1. InAl3P4 [P-43m]: DFT (r2SCAN) volume per atom 21.7 Å³/atom
2. LiHg3 [P63/mmc]: DFT (r2SCAN) volume per atom 21.5 Å³/atom
3. In4P4SZn [R3m, #160], gallium interstitial defect: a hydrogen-like model (on r2SCAN's band mass) (remark: a hydrogen-like estimate) donor depth below E_c 0.01 eV
4. Ir3Lu2Ru [P6_3/mmc, #194]: DFT (r2SCAN) density 16.54 g cm⁻³, signed distance to the hull of all other phases (positive above) -6 meV/atom, energy of cohesion 6.85 eV atom⁻¹, electronic density of states at the Fermi level N(E_F) 0.79 per eV per atom
5. CaGdO2(0001) slab [R-3m, #166]: DFT (r2SCAN) work function φ 3.28 eV
6. Bi14MoO24 [P1, #1], beryllium interstitial defect: r2SCAN, against HSE06's band edges donor depth below E_c 0.81 eV, deepest defect level measured from the nearest band edge 0.81 eV
7. Hf2MgNi9 [P4/mmm, #123]: DFT (r2SCAN) computed energy gap 0.00 eV
8. CdHf23N12 [Pmm2], no spin: DFT (r2SCAN) density 13.10 g cm⁻³, energy of cohesion 6.94 eV atom⁻¹, electronic density of states at the Fermi level N(E_F) 0.345 per eV per atom